Calculated properties

Q: What does OFR2 give for HfPdNiGa (F-43m)?
A: The heat of formation is -0.6 eV/atom.

Task: estimate the PBEsol result for Mo2CoCu (Pmm2).
Answer: heat of formation 0.1 eV/atom

Q: What does PET-OMat-S (machine-learned potential) give for Hf4Ni (I4/mmm)?
A: The heat of formation is -0.2 eV/atom.

Task: estimate the HSE06 result for MnFeIr4Co2 (Pmmm) (superlattice with 1/1 periodicity) (remark: doubtful: it includes the strain energy of another functional's geometry).
Answer: heat of formation 0.0 eV/atom

Q: What does PBEsol give for Ca2Mg2TaNbN6 (P1) (superlattice with 2/2 periodicity)?
A: The heat of formation is -1.2 eV/atom.

Task: estimate the r2SCAN result for YGaSiGe (P4/mmm) (superlattice with 2/2 periodicity).
Answer: heat of formation -0.4 eV/atom

Task: estimate the r2SCAN-L result for CrMoP2 (P-6m2) (4 + 4 superlattice).
Answer: heat of formation -0.5 eV/atom

Q: What does PET-OMat-S (machine-learned potential) give for Cu2SiGeAs2Te2 (R3m) (superlattice with 2/2 periodicity)?
A: The heat of formation is 0.0 eV/atom.